Computed values

Within rev-vdW-DF2, SiH$_3$CH$_3$_ad on the Si termination of tetragonal MoSi$_2$(112) already bearing O adatoms at an areal density of 12.1 nm⁻² (1.24 nm² cell) (remark: the surface itself rearranges; the layer has a lower arrangement that the search missed; may include a further rebuilding of the surface) is found to have a smallest bond length between H of the adsorbate and Si of the surface of 1.78 angstrom, a length of the C–H bond in the adsorbed state of 1.10 angstrom, a length of the C–Si bond in the adsorbed state of 1.86 angstrom and a largest Si-H bond length inside the adsorbate of 1.56 angstrom.